DFT results

Calculations on the reaction O-H* + Fe(acac)3 → O-Fe(acac)2* + Hacac (first ligand exchange) on SiO2(101) surface (α-cristobalite) bearing 4.9 OH/nm² as single silanols (1.63 nm² cell) with HSE06-D3(BJ)//r²SCAN+rVV10 (remark: r2SCAN+rVV10 missed its lab check on barriers; a higher saddle may lie on the way; no saddle was found) yield an activation barrier (from the adsorbed state) of 0.62 eV and an overall barrier (largest rise from any state to a later one, desorption included) of 0.62 eV.